First-principles data

formula  symmetry  functional  result
YWB4  Pbam  DFT-r2SCAN  mean Bader charge (Y) 1.77 e; mean Bader charge (W) 0.78 e; mean Bader charge (B) -0.64 e
Hf4Mn3Ni  P2/m  DFT-r2SCAN  states at Fermi level with spin-orbit coupling 0.79 per eV per atom; cohesive energy with spin-orbit coupling 4.89 eV/atom
ScNbNi6  Pmm2  DFT-r2SCAN  colour CIELAB (L*) 81; colour CIELAB (a*) -1; colour CIELAB (b*) 2; colour CIELAB (C*) 2
FePt2  Cmcm  DFT-r2SCAN  bulk modulus 229 GPa
ordered Ba0.25Ca0.75F2  Pm-3m  DFT-r2SCAN  electrons per atom (filled shells, Ba 5p) 5.9; band centre from the valence band top (filled shells, Ba 5p) -8.07 eV; electrons per atom (filled shells, F 2p) 5.8; band centre from the valence band top (filled shells, F 2p) -1.31 eV
RbCl4F  C2/c  r²SCAN+rVV10  mean electron effective mass 1.30 electron masses
Li3Cr2TiO6  P-1  r²SCAN+U  net magnetic moment 0.00 μB per atom
WPd3  Pmmn  DFT-r2SCAN  states at the Fermi level 0.62 per eV per atom
Pt5S4  P21/c  DFT-HSE06  computed band gap with spin-orbit coupling 0.00 eV
SrPd4As2  Cmmm  DFT-r2SCAN  elastic constant (C44) 43.9 GPa; elastic constant (C55) 8.2 GPa; elastic constant (C66) 49.1 GPa
Rh2SnS3  P-3m1  DFT-r2SCAN  mean Bader charge (Rh) 0.27 e; mean Bader charge (Sn) 1.09 e; mean Bader charge (S) -0.54 e
SrNi4Sn6  I-42m  DFT-r2SCAN  mean Bader charge (Sr) 1.31 e; mean Bader charge (Ni) -0.38 e; mean Bader charge (Sn) 0.03 e
Zr5Zn4Al  P4/mmm  DFT-r2SCAN  interband ε2 (0.5 eV) 49; interband ε2 (0.75 eV) 31; interband ε2 (1 eV) 28; interband ε2 (1.25 eV) 27; interband ε2 (1.5 eV) 28; interband ε2 (2 eV) 26
Pb2Ti3O8  C2/m  GW (G0W0 from r²SCAN)  computed band gap 3.20 eV
C14H6N4O7  P21  DFT-HSE06  computed least direct gap 2.50 eV; computed band gap with spin-orbit coupling 2.50 eV
SrAu9Zn2  I41/amd  DFT-r2SCAN  states at Fermi level with spin-orbit coupling 0.32 per eV per atom